DFT results

Crystal, Space group, Functional, Result
Heusler AlPd2Sc, #225, rSCAN, electronic DOS in a window of about ±0.2 eV centered on the Fermi energy 0.451 states/eV per atom; average v_F 6.686 10⁵ m/s
tetragonal AlN3Sc2, #139, PBEsol, average volume per atom 10.3 Å³/atom